Computed values

crystal	space group	case	method	orientationally averaged effective hole mass (harmonic average) [m_e]
SbSeCl	R-3m	-	PBEsol+D3(BJ)	1.271
KTaN2	I-42d	-	r²SCAN+rVV10	0.979
orthorhombic InSn₂SbTe₅	Cmc2₁	two-dimensional crystal, 1 layer thick	r²SCAN+rVV10	0.575
monoclinic Sn₂CdPbS₄	Pm	two-dimensional crystal, 1 layer thick	r²SCAN+rVV10	0.350